Calculated properties

With r²SCAN, we obtain for In interstitial near the amorphous HfO2/amorphous InGaZn4O7 interface (6.8 Å into the amorphous InGaZn4O7 from interface 1, bonded to 5 O at charge +3) (remark: one site in one model; shallow levels aren't counted; includes a wider rearrangement of the stack; the defect moves or rebonds away from this site) a stable charge across the gap of amorphous InGaZn4O7 of 3 e.